{"compound": "hydrogen-passivated Si0.5Ge0.5(100)-(2×1) surface with a single H on every dimer atom", "system": "reaction Si-H* + Si3H8 → Si-SiH(SiH3)2* + H2, 1.22 nm² slab cell, gas phase at 10 Pa", "method": "transition-state theory on r²SCAN+rVV10", "remark": "this method missed its lab check on sticking probabilities; one random arrangement of the alloy; with estimated vibrations", "log10 of the net rate per site in s⁻¹, ignoring competing reactions (150 °C)": -21.1, "log10 of the net rate per site in s⁻¹, ignoring competing reactions (250 °C)": -17.0, "log10 of the net rate per site in s⁻¹, ignoring competing reactions (350 °C)": -14.3, "log10 of the net rate per site in s⁻¹, ignoring competing reactions (450 °C)": -12.2}
{"compound": "bare Ru(0001)", "system": "reaction Ru(EtCp)2 → C14H17Ru* + H* (by C-H scission; Ru(EtCp)2 = bis(ethylcyclopentadienyl)ruthenium) at a full inhibitor layer of butyl(dimethylamino)dimethylsilane (bound by SiMe2(nBu)(NMe2) → SiC8H20N* + ½ H2; 1.9 per nm²), less one molecule per cell,, 1.57 nm² cell", "method": "optB88-vdW//r²SCAN+rVV10", "remark": "not checked against measurements; an unconfirmed saddle; the inhibitors move aside, over an unknown barrier", "transition-state energy (relative to the separated reactants) [eV]": -0.09, "activation barrier (from the adsorbed state) [eV]": 0.92, "shift of the transition-state energy by the inhibitor (inhibited less uninhibited surface, each at its best site) [eV]": 1.58}
{"compound": "F-terminated amorphous HfO2 (6.7 F nm⁻²)", "system": "reaction Hf(MeCp)2Me(OMe) → Hf(MeCp)2(OMe)* + Me* (Hf(MeCp)2Me(OMe) = methoxo(methyl)bis(methylcyclopentadienyl)hafnium), 1.19 nm² slab cell, gas phase at 10 Pa", "method": "transition-state theory on rev-vdW-DF2//r²SCAN+rVV10", "remark": "this method missed its lab check on sticking probabilities; a lower path may exist; crowded by its periodic images; one patch of a glass that a learned potential made; the product can fall back, so it assumes a further step that takes 1 s; the slab has a lower form", "log10 of the net rate per site in s⁻¹, ignoring competing reactions (150 °C)": -4.8, "log10 of the net rate per site in s⁻¹, ignoring competing reactions (250 °C)": -6.3, "log10 of the net rate per site in s⁻¹, ignoring competing reactions (350 °C)": -7.9, "log10 of the net rate per site in s⁻¹, ignoring competing reactions (450 °C)": -9.0}
{"compound": "clean Rh(111)", "system": "tricarbonyl(trimethylenemethane)ruthenium adsorbed on a full inhibitor layer of (dimethylamino)trimethylsilane (bound by SiMe3(NMe2) → SiC5H14N* + ½ H2; 2.0 per nm²), less one molecule per cell,, 0.99 nm² slab cell, gas phase at 10 Pa", "method": "transition-state theory on rev-vdW-DF2//r²SCAN+rVV10", "remark": "not checked against measurements; crowded by its periodic images; its electronic state is in doubt; r2SCAN+rVV10's magnetism here may be an artefact; the inhibitors move aside, over an unknown barrier; with estimated vibrations", "log10 of the equilibrium fractional coverage by the intact molecule, ignoring reactions (250 °C)": 0.0}